Computed values

## anti-K2NiF4-type Ba4Sb2O
r2SCAN+rVV10 results
5p orbital population per Ba atom (occupied states): 5.9
DOS-weighted average of E − E_VBM over occupied Ba 5p states: -13.34 eV
5s orbital population per Sb atom (occupied states): 1.8
DOS-weighted average of E − E_VBM over occupied Sb 5s states: -7.76 eV
5p orbital population per Sb atom (occupied states): 4.9
DOS-weighted average of E − E_VBM over occupied Sb 5p states: -0.95 eV

## hexagonal K6CrP4 [P63mc, no. 186]
r2SCAN+rVV10 results
3p orbital population per K atom (occupied states): 6.0
DOS-weighted average of E − E_VBM over occupied K 3p states: -14.50 eV
3d orbital population per Cr atom (occupied states): 5.1
DOS-weighted average of E − E_VBM over occupied Cr 3d states: -2.14 eV
3p orbital population per P atom (occupied states): 4.3
DOS-weighted average of E − E_VBM over occupied P 3p states: -1.45 eV

## tetragonal Ag2CoCl4 [I-42m, no. 121]
r2SCAN+U+rVV10 results
4d orbital population per Ag atom (occupied states): 9.9
DOS-weighted average of E − E_VBM over occupied Ag 4d states: -1.83 eV
3d orbital population per Co atom (occupied states): 7.2
DOS-weighted average of E − E_VBM over occupied Co 3d states: -3.80 eV
3p orbital population per Cl atom (occupied states): 5.6
DOS-weighted average of E − E_VBM over occupied Cl 3p states: -3.00 eV

## Rb2CuBr2Cl2 [Cmce]
r2SCAN+U+rVV10 results
3p orbital population per Cl atom (occupied states): 5.6
DOS-weighted average of E − E_VBM over occupied Cl 3p states: -2.02 eV

## tetragonal La3InGa2 [P4/mmm, no. 123]
r2SCAN meta-GGA results
5d orbital population per La atom (occupied states): 2.2
normalized first moment of the occupied La 5d projected density of states about EF: -1.88 eV
4f orbital population per La atom (occupied states): 0.2
normalized first moment of the occupied La 4f projected density of states about EF: -1.03 eV
5s orbital population per In atom (occupied states): 1.2
normalized first moment of the occupied In 5s projected density of states about EF: -5.34 eV

## cubic Y12Fe6Sn [Im-3, no. 204]
r2SCAN meta-GGA results
4d orbital population per Y atom (occupied states): 2.1
normalized first moment of the occupied Y 4d projected density of states about EF: -1.48 eV
3d orbital population per Fe atom (occupied states): 6.8
normalized first moment of the occupied Fe 3d projected density of states about EF: -2.23 eV
5s orbital population per Sn atom (occupied states): 1.4
normalized first moment of the occupied Sn 5s projected density of states about EF: -7.59 eV

## tetragonal Tl5Al3Se8 [P-42m, no. 111]
r2SCAN+rVV10 results
6s orbital population per Tl atom (occupied states): 1.7
DOS-weighted average of E − E_VBM over occupied Tl 6s states: -4.82 eV
6p orbital population per Tl atom (occupied states): 1.1
3p orbital population per Al atom (occupied states): 1.6
4p orbital population per Se atom (occupied states): 4.6
DOS-weighted average of E − E_VBM over occupied Se 4p states: -2.30 eV

## tetragonal TmFe2Ge2 [I4/mmm, no. 139]
r2SCAN meta-GGA results
5d orbital population per Tm atom (occupied states): 2.3
normalized first moment of the occupied Tm 5d projected density of states about EF: -2.98 eV
3d orbital population per Fe atom (occupied states): 6.7
normalized first moment of the occupied Fe 3d projected density of states about EF: -2.79 eV
4s orbital population per Ge atom (occupied states): 1.3
normalized first moment of the occupied Ge 4s projected density of states about EF: -9.55 eV

## orthorhombic Cs3PdPb4 [Pmmn, no. 59]
r2SCAN meta-GGA results
5p orbital population per Cs atom (occupied states): 6.0
normalized first moment of the occupied Cs 5p projected density of states about EF: -9.98 eV
4d orbital population per Pd atom (occupied states): 9.4
normalized first moment of the occupied Pd 4d projected density of states about EF: -2.30 eV
6s orbital population per Pb atom (occupied states): 1.7
normalized first moment of the occupied Pb 6s projected density of states about EF: -7.95 eV

## monoclinic PbHBrF2 [P21/m, no. 11]
r2SCAN meta-GGA results
6s orbital population per Pb atom (occupied states): 2.0
DOS-weighted average of E − E_VBM over occupied Pb 6s states: -5.86 eV
6p orbital population per Pb atom (occupied states): 0.9
DOS-weighted average of E − E_VBM over occupied Pb 6p states: -2.96 eV
1s orbital population per H atom (occupied states): 0.3
DOS-weighted average of E − E_VBM over occupied H 1s states: -7.58 eV

## rhombohedral Cs4CaCl6 [R-3c, no. 167]
r2SCAN+rVV10 results
5p orbital population per Cs atom (occupied states): 6.0
DOS-weighted average of E − E_VBM over occupied Cs 5p states: -5.83 eV
3p orbital population per Cl atom (occupied states): 5.8
DOS-weighted average of E − E_VBM over occupied Cl 3p states: -0.59 eV

## hexagonal Sc3Ru3Sn2Si [P-62m, no. 189]
r2SCAN meta-GGA results
5p orbital population per Sn atom (occupied states): 3.1
normalized first moment of the occupied Sn 5p projected density of states about EF: -2.94 eV
3p orbital population per Si atom (occupied states): 2.8
normalized first moment of the occupied Si 3p projected density of states about EF: -4.26 eV

## monoclinic Ca2BiGaO6 [P21/c, no. 14]
r2SCAN meta-GGA results
6s orbital population per Bi atom (occupied states): 1.0
DOS-weighted average of E − E_VBM over occupied Bi 6s states: -8.50 eV
6p orbital population per Bi atom (occupied states): 1.2
DOS-weighted average of E − E_VBM over occupied Bi 6p states: -3.68 eV
4s orbital population per Ga atom (occupied states): 0.5
DOS-weighted average of E − E_VBM over occupied Ga 4s states: -5.72 eV

## tetragonal MnRhPdIn [I-4m2, no. 119]
r2SCAN meta-GGA results
3d orbital population per Mn atom (occupied states): 5.4
normalized first moment of the occupied Mn 3d projected density of states about EF: -3.34 eV
4d orbital population per Rh atom (occupied states): 8.5
normalized first moment of the occupied Rh 4d projected density of states about EF: -2.38 eV
4d orbital population per Pd atom (occupied states): 9.3
normalized first moment of the occupied Pd 4d projected density of states about EF: -3.54 eV

## triclinic Ba2Cu2GaF12 [P-1, no. 2]
r2SCAN meta-GGA results
5p orbital population per Ba atom (occupied states): 6.0
DOS-weighted average of E − E_VBM over occupied Ba 5p states: -10.38 eV
3d orbital population per Cu atom (occupied states): 8.9
DOS-weighted average of E − E_VBM over occupied Cu 3d states: -3.39 eV
4s orbital population per Ga atom (occupied states): 0.4
DOS-weighted average of E − E_VBM over occupied Ga 4s states: -7.17 eV

## tetragonal Ni6AlSn [P4/mmm, no. 123]
r2SCAN meta-GGA results
5p orbital population per Sn atom (occupied states): 2.9
normalized first moment of the occupied Sn 5p projected density of states about EF: -4.60 eV

## Dy2AlGe2 [P4/mbm]
r2SCAN meta-GGA results
5d orbital population per Dy atom (occupied states): 2.3
normalized first moment of the occupied Dy 5d projected density of states about EF: -2.79 eV
3p orbital population per Al atom (occupied states): 2.0
normalized first moment of the occupied Al 3p projected density of states about EF: -3.78 eV
4s orbital population per Ge atom (occupied states): 1.3
normalized first moment of the occupied Ge 4s projected density of states about EF: -9.42 eV

## tetragonal Ba2Au4In3Ge [P-4m2, no. 115]
r2SCAN meta-GGA results
5p orbital population per In atom (occupied states): 2.4
normalized first moment of the occupied In 5p projected density of states about EF: -2.74 eV
4s orbital population per Ge atom (occupied states): 1.7
normalized first moment of the occupied Ge 4s projected density of states about EF: -8.13 eV
4p orbital population per Ge atom (occupied states): 3.1
normalized first moment of the occupied Ge 4p projected density of states about EF: -2.72 eV

## triclinic Co4Ni7Rh [P-1, no. 2]
r2SCAN meta-GGA results
3d orbital population per Co atom (occupied states): 7.7
normalized first moment of the occupied Co 3d projected density of states about EF: -2.97 eV
3d orbital population per Ni atom (occupied states): 8.8
normalized first moment of the occupied Ni 3d projected density of states about EF: -2.36 eV
4d orbital population per Rh atom (occupied states): 8.4
normalized first moment of the occupied Rh 4d projected density of states about EF: -3.35 eV

## orthorhombic LaTaRh2Sb2 [Pmn21, no. 31]
r2SCAN meta-GGA results
5d orbital population per La atom (occupied states): 2.3
DOS-weighted average of E − E_VBM over occupied La 5d states: -2.28 eV
4f orbital population per La atom (occupied states): 0.2
DOS-weighted average of E − E_VBM over occupied La 4f states: -1.99 eV
5d orbital population per Ta atom (occupied states): 3.7
DOS-weighted average of E − E_VBM over occupied Ta 5d states: -2.70 eV

## monoclinic ZnTeO4 [P2/c, no. 13]
r2SCAN meta-GGA results
3d orbital population per Zn atom (occupied states): 9.9
DOS-weighted average of E − E_VBM over occupied Zn 3d states: -3.97 eV
5s orbital population per Te atom (occupied states): 0.7
DOS-weighted average of E − E_VBM over occupied Te 5s states: -10.12 eV
5p orbital population per Te atom (occupied states): 1.3
DOS-weighted average of E − E_VBM over occupied Te 5p states: -5.83 eV

## orthorhombic HfAlSi [Cmcm, no. 63]
r2SCAN meta-GGA results
5d orbital population per Hf atom (occupied states): 3.4
normalized first moment of the occupied Hf 5d projected density of states about EF: -2.66 eV
3p orbital population per Al atom (occupied states): 2.1
normalized first moment of the occupied Al 3p projected density of states about EF: -3.37 eV
3p orbital population per Si atom (occupied states): 2.7
normalized first moment of the occupied Si 3p projected density of states about EF: -3.81 eV

## rhombohedral PdHf3S6 [R-3, no. 148]
r2SCAN meta-GGA results
4d orbital population per Pd atom (occupied states): 9.2
normalized first moment of the occupied Pd 4d projected density of states about EF: -2.24 eV
5d orbital population per Hf atom (occupied states): 2.7
3p orbital population per S atom (occupied states): 4.6
normalized first moment of the occupied S 3p projected density of states about EF: -4.11 eV

## TmZn2 [Imma]
r2SCAN meta-GGA results
5d orbital population per Tm atom (occupied states): 2.7
normalized first moment of the occupied Tm 5d projected density of states about EF: -2.06 eV
3d orbital population per Zn atom (occupied states): 9.9
normalized first moment of the occupied Zn 3d projected density of states about EF: -7.31 eV

## rhombohedral Ba2ZnTeO6 [R-3m, no. 166]
r2SCAN meta-GGA results
5p orbital population per Te atom (occupied states): 1.2
DOS-weighted average of E − E_VBM over occupied Te 5p states: -5.14 eV
2p orbital population per O atom (occupied states): 5.2
DOS-weighted average of E − E_VBM over occupied O 2p states: -2.03 eV

## orthorhombic Ti3Pd4Si4 [Immm, no. 71]
r2SCAN meta-GGA results
3d orbital population per Ti atom (occupied states): 2.9
normalized first moment of the occupied Ti 3d projected density of states about EF: -1.83 eV
4d orbital population per Pd atom (occupied states): 9.2
normalized first moment of the occupied Pd 4d projected density of states about EF: -4.42 eV
3p orbital population per Si atom (occupied states): 3.1
normalized first moment of the occupied Si 3p projected density of states about EF: -3.88 eV

## Rb2ThPuSe4 [P2/m]
r2SCAN+rVV10 results
5f orbital population per Pu atom (occupied states): 5.6
normalized first moment of the occupied Pu 5f projected density of states about EF: -0.69 eV
4p orbital population per Se atom (occupied states): 4.7
normalized first moment of the occupied Se 4p projected density of states about EF: -3.83 eV

## monoclinic Tl2PbCeI8 [P2/m, no. 10]
r2SCAN+rVV10 results
5d orbital population per Ce atom (occupied states): 2.1
4f orbital population per Ce atom (occupied states): 1.1
DOS-weighted average of E − E_VBM over occupied Ce 4f states: -1.13 eV
5p orbital population per I atom (occupied states): 5.2
DOS-weighted average of E − E_VBM over occupied I 5p states: -1.70 eV

## cubic HfCu4In [F-43m, no. 216]
r2SCAN meta-GGA results
5d orbital population per Hf atom (occupied states): 3.2
normalized first moment of the occupied Hf 5d projected density of states about EF: -3.25 eV
3d orbital population per Cu atom (occupied states): 9.7
normalized first moment of the occupied Cu 3d projected density of states about EF: -3.88 eV
5s orbital population per In atom (occupied states): 1.2
normalized first moment of the occupied In 5s projected density of states about EF: -7.26 eV

## orthorhombic Ti2NbP [Pnma, no. 62]
r2SCAN meta-GGA results
3d orbital population per Ti atom (occupied states): 3.0
normalized first moment of the occupied Ti 3d projected density of states about EF: -1.67 eV
4d orbital population per Nb atom (occupied states): 4.4
normalized first moment of the occupied Nb 4d projected density of states about EF: -2.02 eV
3p orbital population per P atom (occupied states): 3.8
normalized first moment of the occupied P 3p projected density of states about EF: -4.61 eV

## Mg7Si2O8(OH)6 [P63]
r2SCAN meta-GGA results
1s orbital population per H atom (occupied states): 0.3
DOS-weighted average of E − E_VBM over occupied H 1s states: -5.29 eV
3p orbital population per Si atom (occupied states): 0.9
DOS-weighted average of E − E_VBM over occupied Si 3p states: -3.58 eV
2p orbital population per O atom (occupied states): 5.3
DOS-weighted average of E − E_VBM over occupied O 2p states: -2.23 eV

## orthorhombic FrPd2F5 [Imma, no. 74]
r2SCAN meta-GGA results
4d orbital population per Pd atom (occupied states): 8.4
DOS-weighted average of E − E_VBM over occupied Pd 4d states: -2.24 eV
2p orbital population per F atom (occupied states): 5.6
DOS-weighted average of E − E_VBM over occupied F 2p states: -4.76 eV